First-principles data

| compound | space group | theory | remark | energy of mixing from Y3ScO6 and Bi3ScO6 in the R-3 structure [meV/atom] |
|---|---|---|---|---|
| Y<sub>5</sub>BiSc<sub>2</sub>O<sub>12</sub> | P1, triclinic | HSE06 | doubtful: it includes the strain energy of another functional's geometry | 7.635 |